DFT results

When As_Mn[0] in KMnAs (P4/nmm) (supercell size: 24 atoms, reference: pure elements) is calculated with PBEsol, the E_form is 1.51 eV.

We ran MACE-MPA-0 (machine-learned potential) on V_O[0] (next to 1 Ti) in Pb₃ZrTi₂O₉ (Cmm2) (supercell size: 30 atoms, reference: pure elements) and found that its E_form is 5.29 eV.